Calculated properties

Formula	Symmetry	Method	Result
Co3FePt3	Cm, monoclinic	MACE-MPA-0 (machine-learned potential)	frequency of the lowest Γ-point optical mode (negative values denote imaginary frequencies) 77.33 cm⁻¹
CPZr3	Cmcm, orthorhombic	PBEsol	frequency of the lowest Γ-point optical mode (negative values denote imaginary frequencies) 123.4 cm⁻¹
InKPo	P21/m, monoclinic	PET-MAD-S 1.6 (machine-learned potential)	frequency of the lowest Γ-point optical mode (negative values denote imaginary frequencies) 34.66 cm⁻¹
AlCoAg14	Cmmm	EAM (force field)	frequency of the lowest Γ-point optical mode (negative values denote imaginary frequencies) 62.88 cm⁻¹
La5Sb6Y	C2/m, monoclinic	PET-MAD-S 1.6 (machine-learned potential)	frequency of the lowest Γ-point optical mode (negative values denote imaginary frequencies) 61.22 cm⁻¹
Al5Co	P-3m1, trigonal	PET-OMat-S (machine-learned potential)	frequency of the lowest Γ-point optical mode (negative values denote imaginary frequencies) 62.99 cm⁻¹
B3Ba2N6NaSr2	Fmmm, orthorhombic	PBEsol	frequency of the lowest Γ-point optical mode (negative values denote imaginary frequencies) 53.46 cm⁻¹; average ε∞ 4.378; long-wavelength index of refraction (isotropic average) 2.092
ordered HfS1.5Te0.5	P3m1, trigonal	rVV10	frequency of the lowest Γ-point optical mode (negative values denote imaginary frequencies) 21.41 cm⁻¹